DFT results

Q: What does r2SCAN give for ScMgCu4In2 [P4/mmm]?
A: The shortest Cu–In bond length is 2.74 Å, the shortest Mg–Cu bond length is 2.74 Å and the shortest Sc–Cu bond length is 2.75 Å.

Q: What does r2SCAN give for Ba<sub>3</sub>Pd<sub>2</sub>Ge<sub>4</sub> [C2/m, no. 12]?
A: The Ge 4p orbital occupancy per atom is 3.2 and the germanium 4p band centre (filled states only, Fermi level at zero) is -2.30 eV.

Q: What does r2SCAN give for NiPdCu2 [P4/mmm]?
A: The principal component of the electric field gradient at the nickel site is -7.22 ×10²¹ V/m², the electric field gradient asymmetry η at the nickel nucleus is 0.00, the abs(C<sub>Q</sub>) for Ni is 28.3 MHz, the Ni NQR frequency ν<sub>NQR</sub> (highest line) is 14.1 MHz, the principal component of the electric field gradient at the palladium site is 0.50 ×10²¹ V/m² and the electric field gradient asymmetry η at the palladium nucleus is 0.00.

Q: What does r2SCAN give for Cs<sub>2</sub>RbIrO<sub>6</sub> [Fm-3m, no. 225]?
A: The mean Bader charge on cesium atoms is 0.91 e, the mean Bader charge on rubidium atoms is 0.87 e, the mean Bader charge on iridium atoms is 2.76 e and the mean Bader charge on oxygen atoms is -0.91 e.

Task: estimate the r2SCAN result for Sr2SiS8O28 [P21/c].
Answer: elastic constant C<sub>46</sub> -0.5 GPa

Task: estimate the r²SCAN+rVV10 result for Y<sub>8</sub>InSe<sub>4</sub> [I4/m, no. 87].
Answer: unscreened free-carrier plasma energy ħω_p 1.92 eV, minimum unscreened ħω_p over polarizations 1.83 eV, position of the lowest plasmon resonance 14.32 eV, solar absorptance of an opaque sample 52 %, visible light transmittance of a 10 nm film 41 % and hyperbolic bandwidth 0.00 eV

Task: estimate the HSE06 result for C<sub>20</sub>H<sub>30</sub>N<sub>2</sub>O<sub>6</sub>P<sub>2</sub> [P-1, no. 2].
Answer: calculated smallest valence-to-conduction band separation at the same k-point 4.46 eV and calculated band gap including spin-orbit coupling 4.41 eV

Q: What does HSE06 give for CsNaYCl<sub>5</sub> [C2/c, no. 15]?
A: The calculated VBM–CBM gap is 6.22 eV.